Calculated properties

WC gives Ga4B2N4AsP [Cm] (remark: doubtful: it includes the strain energy of another functional's geometry) a mixing energy relative to Ga2BN2P and Ga2BN2As in the Imm2 structure of 1.347 meV/atom.